[r2SCAN+rVV10 with HSE06 band edges] Fm-3m Pt(100) on Imma SiB3(100) (remark: this method failed a lab check: a barrier's change between two metals on one substrate): n-type Schottky barrier = 1.07 eV, p-type Schottky barrier = 1.12 eV
[r2SCAN+rVV10 with HSE06 band edges] Ti5Si4(001) (P4_12_12)/LiI(100) (Fm-3m) (remark: this method failed a lab check: a barrier's change between two metals on one substrate): n-type Schottky barrier = 2.42 eV, p-type Schottky barrier = 2.54 eV
[r2SCAN+rVV10 with HSE06 band edges] FeCo(110) (Pm-3m)/LiF(100) (Fm-3m) (remark: this method failed a lab check: a barrier's change between two metals on one substrate): n-type Schottky barrier = 6.12 eV, p-type Schottky barrier = 5.73 eV
[r2SCAN+rVV10 with HSE06 band edges] Ni3C(10-14) (R-3c)/Li3Sb(110) (Fm-3m) (remark: this method failed a lab check: a barrier's change between two metals on one substrate): n-type Schottky barrier = 0.584 eV, p-type Schottky barrier = 0.445 eV
[r2SCAN+rVV10 with HSE06 band edges] Fm-3m Cu(111) on P42/mnm ZnSb2O6(100) (remark: this method failed a lab check: a barrier's change between two metals on one substrate): n-type Schottky barrier = -0.274 eV, p-type Schottky barrier = 3.09 eV
[r2SCAN+rVV10 with HSE06 band edges] Fm-3m Ag(111) on Pca21 HfO2(210) (remark: this method failed a lab check: a barrier's change between two metals on one substrate): n-type Schottky barrier = 2.45 eV, p-type Schottky barrier = 3.59 eV
[r2SCAN+rVV10 with HSE06 band edges] NiB(010) (Cmcm)/GeO2(100) (P4_2/mnm) (remark: this method failed a lab check: a barrier's change between two metals on one substrate): n-type Schottky barrier = -0.0550 eV, p-type Schottky barrier = 3.80 eV
[r2SCAN+rVV10 with HSE06 band edges] Ti2AlC(0001) (P6_3/mmc)/C(111) (Fd-3m), coincidence cell 3 (remark: this method failed a lab check: a barrier's change between two metals on one substrate): n-type Schottky barrier = 4.44 eV, p-type Schottky barrier = 0.868 eV
[r2SCAN+rVV10 with HSE06 band edges] TiN(110)/MoSSe monolayer (S side down) contact (remark: this method failed a lab check: a barrier's change between two contacts, against spectra): n-type Schottky barrier = 0.299 eV, p-type Schottky barrier = 1.65 eV
[r2SCAN+rVV10 with HSE06 band edges] monolayer WSe2 on 1T-TaS2 (remark: this method failed a lab check: a barrier's change between two contacts, against spectra): n-type Schottky barrier = 1.52 eV, p-type Schottky barrier = 0.232 eV
[r2SCAN with hybrid band edges] amorphous AlYO3 on GaN (remark: a learned potential made the glass; this method failed a lab check: barrier for electrons): conduction band offset (CBO, barrier for electrons) = 1.88 eV
[r2SCAN+rVV10 with HSE06 band edges] Fm-3m LaBi(100) on Fm-3m CdF2(111) (remark: this method failed a lab check: a barrier's change between two metals on one substrate): n-type Schottky barrier = 0.273 eV, p-type Schottky barrier = 4.95 eV
[r2SCAN with HSE06 band edges] AlP(001)–Au interface (remark: this method failed a lab check: a barrier's change between two contacts on one III–V crystal; this method failed a lab check: a barrier's change between two nitrides or other such compounds on Si or Ge): n-type Schottky barrier = 0.985 eV, p-type Schottky barrier = 1.27 eV
[r2SCAN+rVV10 with HSE06 band edges] Mo(111)/α-In2Se3 monolayer (tetrahedral In down) contact (remark: the sheet didn't stay whole; this method failed a lab check: a barrier's change between two contacts, against spectra): n-type Schottky barrier = 0.419 eV, p-type Schottky barrier = 1.12 eV
[r2SCAN+rVV10 with HSE06 band edges] TaAs(103) (I4_1md)/InF3(10-14) (R-3c) (remark: this method failed a lab check: a barrier's change between two metals on one substrate): n-type Schottky barrier = 0.747 eV, p-type Schottky barrier = 5.69 eV
[r2SCAN+rVV10 with HSE06 band edges] Ta2GaC(0001) (P6_3/mmc)/MgO(100) (Fm-3m) (remark: this method failed a lab check: a barrier's change between two metals on one substrate): n-type Schottky barrier = 3.04 eV, p-type Schottky barrier = 3.66 eV
[r2SCAN+rVV10 with HSE06 band edges] P4/mmm NbRu(101) on F-43m ZnS(110) (remark: this method failed a lab check: a barrier's change between two metals on one substrate): n-type Schottky barrier = 0.880 eV, p-type Schottky barrier = 2.52 eV
[r2SCAN with hybrid band edges] amorphous Si0.8Al0.2O1.9 on 4H-SiC (remark: a learned potential made the glass; this method failed a lab check: barrier for electrons): conduction band offset (CBO, barrier for electrons) = 2.55 eV
[r2SCAN+rVV10 with HSE06 band edges] YbSi2(10-11) (P6/mmm)/La2O3(0001) (P-3m1) (remark: this method failed a lab check: a barrier's change between two metals on one substrate): n-type Schottky barrier = 1.60 eV, p-type Schottky barrier = 3.68 eV
[r2SCAN+rVV10 with HSE06 band edges] Pt(001) on TeO2(101) (paratellurite structure): n-type Schottky barrier = 2.12 eV
[r2SCAN+rVV10 with HSE06 band edges] C2/m TaSb2(001) on P21/c HfO2(11-1) (remark: this method failed a lab check: a barrier's change between two metals on one substrate): n-type Schottky barrier = 1.54 eV, p-type Schottky barrier = 4.12 eV
[r2SCAN+rVV10 with HSE06 band edges] CuAl2(110) (I4/mcm)/BAs(110) (F-43m) (remark: this method failed a lab check: a barrier's change between two metals on one substrate): n-type Schottky barrier = 1.55 eV, p-type Schottky barrier = 0.209 eV
[r2SCAN+rVV10 with HSE06 band edges] Ta(110) on YF3(001) (β-YF3 structure): n-type Schottky barrier = 3.47 eV
[r2SCAN+rVV10 with HSE06 band edges] NbSe2/MoS2 monolayer contact (remark: this method failed a lab check: a barrier's change between two contacts, against spectra): n-type Schottky barrier = 1.40 eV, p-type Schottky barrier = 0.678 eV
[r2SCAN with hybrid band edges] a-Zr0.6Ca0.4O1.6/4H-SiC stack (remark: a learned potential made the glass; this method failed a lab check: barrier for electrons): conduction band offset (CBO, barrier for electrons) = 0.328 eV
[r2SCAN+rVV10 with HSE06 band edges] HfH2(112) (I4/mmm)/BeS(100) (F-43m), coincidence cell 2 (remark: this method failed a lab check: a barrier's change between two metals on one substrate): n-type Schottky barrier = 1.06 eV, p-type Schottky barrier = 3.02 eV
[r2SCAN+rVV10 with HSE06 band edges] monolayer PtTe2 on Mo(110) (remark: this method failed a lab check: a barrier's change between two contacts, against spectra): n-type Schottky barrier = 1.01 eV, p-type Schottky barrier = -0.362 eV
[r2SCAN+rVV10 with HSE06 band edges] P4/mmm CoPt(001) on Fm-3m SrO(100) (remark: this method failed a lab check: a barrier's change between two metals on one substrate): n-type Schottky barrier = 1.83 eV, p-type Schottky barrier = 2.94 eV
[r2SCAN+rVV10 with HSE06 band edges] Fe(110) on YVO4(100) (zircon structure): n-type Schottky barrier = 0.418 eV
[r2SCAN+rVV10 with HSE06 band edges] Cu2GeTe3(010) (Imm2)/AlSb(100) (F-43m), coincidence cell 2 (remark: this method failed a lab check: a barrier's change between two metals on one substrate): n-type Schottky barrier = 1.38 eV, p-type Schottky barrier = 0.179 eV
[r2SCAN+rVV10 with HSE06 band edges] Ir(001) on Sr-terminated SrHfO3(010) (orthorhombic perovskite structure): n-type Schottky barrier = 2.52 eV
[r2SCAN+rVV10 with HSE06 band edges] Ni(001) on HfSiO4(101) (zircon structure): n-type Schottky barrier = 3.52 eV